DFT results

Q: What does r2SCAN give for Y4Sc2InBN8 (Pm) (remark: doubtful: it includes the strain energy of another functional's geometry)?
A: The formation energy is -1.5 eV atom⁻¹.

Q: What does PBE+U give for Cu4V2O7 (C2221)?
A: The formation energy is -1.5 eV atom⁻¹.

Task: estimate the PW91 result for hexagonal BaSb2 (#191).
Answer: formation energy -0.7 eV atom⁻¹

Task: estimate the MACE-MPA-0 (machine-learned potential) result for MgZnO2 (P3m1) (P3m1 order with 33% unlike pairs).
Answer: formation energy -2.2 eV atom⁻¹